Simulation summary

DFT (r2SCAN) gives trigonal BaPt(AsO4)2 in #147 (at 300 kelvin) an a-axis lattice thermal conductivity of 2.5 W m⁻¹ K⁻¹, a b-direction phonon thermal conductivity k_ph of 2.5 W m⁻¹ K⁻¹ and a LTC along the c-axis of 1.3 W m⁻¹ K⁻¹.

DFT (r2SCAN) predicts that orthorhombic Ca2BiVO6 in #36 (at 300 kelvin) has a κ_L of 1.7 W m⁻¹ K⁻¹, a κ_L (isotopically pure) of 1.7 W m⁻¹ K⁻¹, a κ_lat (grain size 100 nm) of 1.4 W m⁻¹ K⁻¹, a lattice thermal diffusivity α_L of 0.78 mm²/s, a volumetric heat capacity at constant volume of 2.21 MJ/(m³ K) and a mode-heat-capacity-weighted average anharmonic linewidth as a percentage of frequency of 3.8.

r²SCAN+rVV10 gives orthorhombic Cs2Pd3Te4 in #69 (at 300 kelvin) a κ_L of 0.97 W m⁻¹ K⁻¹, a κ_L (isotopically pure) of 0.98 W m⁻¹ K⁻¹, a κ_lat (grain size 100 nm) of 0.80 W m⁻¹ K⁻¹, a lattice thermal diffusivity α_L of 0.79 mm²/s, a volumetric heat capacity at constant volume of 1.23 MJ/(m³ K) and a mode-heat-capacity-weighted average anharmonic linewidth as a percentage of frequency of 2.0.

r²SCAN+rVV10 gives Na3BaSr2Sb3 in Amm2 (at 600 K) a κ_L of 1.1 W m⁻¹ K⁻¹, a κ_L (isotopically pure) of 1.1 W m⁻¹ K⁻¹, a κ_lat (grain size 100 nm) of 0.93 W m⁻¹ K⁻¹, a lattice thermal diffusivity α_L of 0.88 mm²/s, a volumetric heat capacity at constant volume of 1.26 MJ/(m³ K) and a mode-heat-capacity-weighted average anharmonic linewidth as a percentage of frequency of 3.3.

DFT (r2SCAN) gives β-NaGaO2 (at 300 kelvin) an a-axis lattice thermal conductivity of 8.0 W m⁻¹ K⁻¹, a b-direction phonon thermal conductivity k_ph of 10 W m⁻¹ K⁻¹ and a LTC along the c-axis of 9.8 W m⁻¹ K⁻¹.

DFT (r2SCAN) gives orthorhombic La3BO3N2 in #62 (at 300 kelvin) an a-axis lattice thermal conductivity of 2.5 W m⁻¹ K⁻¹, a b-direction phonon thermal conductivity k_ph of 3.8 W m⁻¹ K⁻¹ and a LTC along the c-axis of 2.4 W m⁻¹ K⁻¹.

r²SCAN+rVV10 predicts that orthorhombic SiTe in #36 (at 300 kelvin) has an a-axis lattice thermal conductivity of 13 W m⁻¹ K⁻¹, a b-direction phonon thermal conductivity k_ph of 1.4 W m⁻¹ K⁻¹ and a LTC along the c-axis of 14 W m⁻¹ K⁻¹.

DFT (r2SCAN) gives orthorhombic perovskite CaZrS3 (at 600 kelvin) a κ_L of 1.2 W m⁻¹ K⁻¹, a κ_L (isotopically pure) of 1.2 W m⁻¹ K⁻¹, a κ_lat (grain size 100 nm) of 1.1 W m⁻¹ K⁻¹, a lattice thermal diffusivity α_L of 0.68 mm²/s, a volumetric heat capacity at constant volume of 1.82 MJ/(m³ K) and a mode-heat-capacity-weighted average anharmonic linewidth as a percentage of frequency of 7.4.

r²SCAN+U gives rhombohedral Sr6InCr(BO3)6 in #148 (at 600 kelvin) an a-axis lattice thermal conductivity of 1.5 W m⁻¹ K⁻¹, a b-direction phonon thermal conductivity k_ph of 1.5 W m⁻¹ K⁻¹ and a LTC along the c-axis of 1.8 W m⁻¹ K⁻¹.

DFT (r2SCAN) gives hexagonal FeGe in P6/mmm (at 300 K) (remark: metallic, and in good metals electrons carry most of the heat; the lattice part leaves out scattering by electrons, so may be too high) an a-axis lattice thermal conductivity of 8.2 W m⁻¹ K⁻¹, a b-direction phonon thermal conductivity k_ph of 8.2 W m⁻¹ K⁻¹ and a LTC along the c-axis of 9.5 W m⁻¹ K⁻¹.

DFT (r2SCAN) predicts that rhombohedral Ba3LaRhO6 in #167 (at 600 kelvin) has an a-axis lattice thermal conductivity of 2.0 W m⁻¹ K⁻¹, a b-direction phonon thermal conductivity k_ph of 2.0 W m⁻¹ K⁻¹ and a LTC along the c-axis of 3.0 W m⁻¹ K⁻¹.

DFT (r2SCAN) gives triclinic CuWO4 in #2 (at 300 kelvin) a κ_L of 5.5 W m⁻¹ K⁻¹, a κ_L (isotopically pure) of 5.5 W m⁻¹ K⁻¹, a κ_lat (grain size 100 nm) of 3.5 W m⁻¹ K⁻¹, a lattice thermal diffusivity α_L of 2.5 mm²/s, a volumetric heat capacity at constant volume of 2.17 MJ/(m³ K) and a mode-heat-capacity-weighted average anharmonic linewidth as a percentage of frequency of 2.1.